DFT results

YAlC [Cmcm, #63]
functional: rMS-RPBEl
mean density of states in a window of roughly ±0.2 eV centred on EF: 0.126 states/eV per atom